DFT results

## Fe5Al4Si (space group P4/mmm), -3% biaxial strain in the (110) plane
TM results
DOS within ~0.2 eV of E_F: 0.898 states/eV per atom
spin polarization around the Fermi energy: -63.84 %
largest on-site spin moment: 0.724 μB

## TaPtCu (space group P-6m2)
r2SCAN meta-GGA results
volume: 14.8 A^3/atom